Simulation summary

Formula, Case, Theory, Remark, Ga–O interatomic distance for the new bond in the product structure [angstrom], C–Si interatomic distance for the new bond in the product structure [angstrom]
"bare α-quartz SiO2(0001), closed by siloxane bridges", "reaction GaMe3 → GaMe2* + Me* (dissociative adsorption), 1.44 nm² cell", r2SCAN+rVV10, another bond may react more easily; may be largely strain, 2.03, 1.85